{"formula": "amorphous InGaZnO4 (cooled at 270 K/ps)", "case": "Zn atom (bonded to 3 O and 2 H; to 4 O without the defect; 1.83 Å from the defect) at an O vacancy holding two H (charge 0; as two H on metals; the missing O was bonded to 2 Ga and 1 Zn; nearest metals Zn at 1.8 Å, Ga at 2.0 Å, Ga at 2.2 Å, In at 3.6 Å and Zn at 3.7 Å)", "xc": "HSE06 on r²SCAN geometries", "remark": "such values missed their lab check; a learned potential made the glass; includes a lasting rearrangement of the glass", "electric quadrupole interaction constant C_Q(⁶⁷Zn) [MHz]": -28.7}